{"formula": "gas-phase ligand exchange Mo(CH2CHCH2)Cp(CO)2 + AlI3 → MoCpI(CO)2 + Al(CH2CHCH2)I2", "xc": "ωB97X-D3(BJ)", "Mo-I distance (new bond in the first product) [Å]": 2.61, "Mo-I Mayer bond order (new bond in the first product)": 1.13, "Hirshfeld charge on the Mo in the first product [e]": 0.35, "Al-C distance (new bond in the second product) [Å]": 1.95, "Al-C Mayer bond order (new bond in the second product)": 1.57, "Hirshfeld charge on the Al in the second product [e]": 0.38}
{"formula": "the reactant complex of the gas-phase silylation MoI4 + SiHCl3 → Mo(SiCl3)I3 + HI", "case": "triplet", "xc": "ωB97X-D3(BJ)", "Mo-I distance (bond that the reaction breaks) [Å]": 2.53, "Mo-I Mayer bond order (bond that the reaction breaks)": 1.27, "H-Si distance (bond that the reaction breaks) [Å]": 1.46, "H-Si Mayer bond order (bond that the reaction breaks)": 0.93, "Mo-Si distance (bond that the reaction forms) [Å]": 4.51, "Mo-Si Mayer bond order (bond that the reaction forms)": 0.00}
{"formula": "MoO₂I₂·HN(CH₃)₂ reactant complex preceding gas-phase protolysis to MoO₂(N(CH₃)₂)I + HI", "case": "2S+1 = 1", "xc": "ωB97X-D3(BJ)", "Mo-I distance (bond that the reaction breaks) [Å]": 2.70, "Mo-I Mayer bond order (bond that the reaction breaks)": 0.96, "H-N distance (bond that the reaction breaks) [Å]": 1.02, "H-N Mayer bond order (bond that the reaction breaks)": 0.94, "Mo-N distance (bond that the reaction forms) [Å]": 2.29, "Mo-N Mayer bond order (bond that the reaction forms)": 0.45}